## CdPdF6 (space group R-3), Li on Cd's site
DD-RSH-CAM results
remark: further charges may be stable
(1+/0) defect level above the top of the valence band: 1.44 eV
(1+/0) defect level below the bottom of the conduction band: 5.84 eV
(0/1−) defect level above the top of the valence band: 2.38 eV
(0/1−) defect level below the bottom of the conduction band: 4.89 eV

## Cu2InAlSe4 (space group I-4, #82), H interstitial defect (H_i)
HSE06 hybrid DFT results
(1+/1−) defect level above the top of the valence band: 0.98 eV
(1+/1−) defect level below the bottom of the conduction band: 0.48 eV

## K2LiGaF6 (space group Fm-3m, #225), Li-on-Ga antisite defect (Li_Ga)
DD-RSH-CAM results
(1−/2−) defect level above the top of the valence band: 5.59 eV
(1−/2−) defect level below the bottom of the conduction band: 7.86 eV

## baddeleyite-type HfO2, Sn–vacancy defect pair (Sn_Hf–V_Hf)
HSE06 hybrid DFT results
remark: the host may rearrange around Sn_Hf–v_Hf(-2); Sn_Hf–v_Hf(-4) may not be converged; Sn_Hf–v_Hf can rearrange into a lower defect
(2−/4−) defect level above the top of the valence band: 2.16 eV
(2−/4−) defect level below the bottom of the conduction band: 3.52 eV

## sapphire (Al2O3), Ti–Zr defect pair (Ti_Al–Zr_Al)
r2SCAN meta-GGA results
(2+/1+) defect level above the top of the valence band: 3.05 eV
(1+/0) defect level above the top of the valence band: 4.19 eV
(0/1−) defect level above the top of the valence band: 5.53 eV
(1−/2−) defect level above the top of the valence band: 6.91 eV

## BaSr3O4 (space group Cmmm, #65), O vacancy (V_O), 4h site at (0.26, 0, 0.5)
r2SCAN with HSE06 band edges results
remark: further charges may be stable
(2+/1+) defect level above the top of the valence band: 2.43 eV
(2+/1+) defect level below the bottom of the conduction band: 1.74 eV
(1+/0) defect level above the top of the valence band: 4.00 eV
(1+/0) defect level below the bottom of the conduction band: 0.17 eV

## monoclinic ZrO2 (space group P21/c, #14), Mg–Ti defect pair (Mg_Zr–Ti_Zr)
r2SCAN meta-GGA results
(0/2−) defect level above the top of the valence band: 0.55 eV
(2−/3−) defect level above the top of the valence band: 3.87 eV

## Si2ON2 (space group Cmc21, #36), Mo-on-Si substitution (Mo_Si)
DD-RSH-CAM results
(2+/1+) defect level above the top of the valence band: 1.57 eV
(2+/1+) defect level below the bottom of the conduction band: 6.56 eV
(1+/0) defect level above the top of the valence band: 2.99 eV
(1+/0) defect level below the bottom of the conduction band: 5.14 eV
(0/1−) defect level above the top of the valence band: 5.90 eV
(0/1−) defect level below the bottom of the conduction band: 2.23 eV

## Cu2CdGeTe2Se2 (space group Fmm2, #42), N-on-Se substitution (N_Se)
HSE06 hybrid DFT results
(0/1−) defect level above the top of the valence band: 0.03 eV
(0/1−) defect level below the bottom of the conduction band: 0.58 eV

## AlN, Hf–S defect pair (Hf_Al–S_N)
PBE0 results
(2+/1+) defect level above the top of the valence band: 4.19 eV
(1+/0) defect level above the top of the valence band: 5.00 eV

## MgO, Al–H defect pair (Al_Mg–H_i)
PBE0 results
(2+/0) defect level above the top of the valence band: 4.71 eV

## HfZrO4 (space group Pc, #7), F–vacancy defect pair (F_O–V_Hf), ordered alloy
r2SCAN meta-GGA results
remark: the host may rearrange around F_O–v_Hf(0); F_O–v_Hf can rearrange into a lower defect
(0/3−) defect level above the top of the valence band: 0.88 eV

## Zn3TeSe2 (space group Cc, #9), Se-on-Zn antisite defect (Se_Zn), 4a (0.03, 0.41, 0.02)
HSE06 hybrid DFT results
(2+/1+) defect level above the top of the valence band: 0.11 eV
(2+/1+) defect level below the bottom of the conduction band: 2.16 eV
(1+/0) defect level above the top of the valence band: 0.55 eV
(1+/0) defect level below the bottom of the conduction band: 1.72 eV
(0/1−) defect level above the top of the valence band: 1.61 eV
(0/1−) defect level below the bottom of the conduction band: 0.66 eV

## Te4O9 (space group R-3), O vacancy, site 18f at 0.02 0.17 0.26
DD-RSH-CAM results
(2+/0) defect level above the top of the valence band: 2.17 eV
(2+/0) defect level below the bottom of the conduction band: 2.28 eV

## K2ZrGe2O7 (space group C2/c), Al on Zr's site
r2SCAN with HSE06 band edges results
(0/1−) defect level above the top of the valence band: 2.10 eV
(0/1−) defect level below the bottom of the conduction band: 3.84 eV

## Sb4O4(SO4)(OH)2 (space group Pca21), H vacancy, site 4a at 0.14 -0.02 0.11
HSE06 hybrid DFT results
(1+/1−) defect level above the top of the valence band: 1.34 eV
(1+/1−) defect level below the bottom of the conduction band: 3.31 eV

## Ga2O3 (space group Pbcn, #60), H interstitial defect (H_i)
r2SCAN with HSE06 band edges results
(1+/0) defect level above the top of the valence band: 4.28 eV
(1+/0) defect level below the bottom of the conduction band: 0.01 eV

## YScO3 (space group Ibca, #73), N-on-O substitution (N_O), 16f site at (0.12, 0.11, 0.16)
HSE06 hybrid DFT results
(3+/2+) defect level above the top of the valence band: 1.22 eV
(3+/2+) defect level below the bottom of the conduction band: 4.41 eV
(0/1−) defect level above the top of the valence band: 2.43 eV
(0/1−) defect level below the bottom of the conduction band: 3.21 eV

## CuInSeS (space group Cc, #9), Cu vacancy (V_Cu)
HSE06 hybrid DFT results
(0/1−) defect level above the top of the valence band: 0.05 eV
(0/1−) defect level below the bottom of the conduction band: 0.95 eV

## YWB4 (space group Pbam), interstitial H
r2SCAN with HSE06 band edges results
(1+/0) defect level above the top of the valence band: 0.42 eV
(1+/0) defect level below the bottom of the conduction band: 0.01 eV

## wurtz-kesterite Li2ZnSnSe4, N-on-Se substitution (N_Se), 2a (0.12, 0.18, 0.5)
DD-RSH-CAM results
remark: further charges may be stable
(0/1−) defect level above the top of the valence band: 1.33 eV
(0/1−) defect level below the bottom of the conduction band: 1.92 eV

## Ba2Ge (space group Pnma, #62), Ga-on-Ge substitution (Ga_Ge)
r2SCAN with HSE06 band edges results
(0/1−) defect level above the top of the valence band: 0.30 eV
(0/1−) defect level below the bottom of the conduction band: 0.01 eV

## CaGaO(BO3) (space group Ccc2), Si on B's site
r2SCAN with HSE06 band edges results
(1+/0) defect level above the top of the valence band: 4.72 eV
(1+/0) defect level below the bottom of the conduction band: 1.14 eV
(0/1−) defect level above the top of the valence band: 4.99 eV
(0/1−) defect level below the bottom of the conduction band: 0.86 eV

## Si, Sb–H defect pair (Sb_Si–H_i)
r2SCAN meta-GGA results
(2+/0) defect level above the top of the valence band: -0.15 eV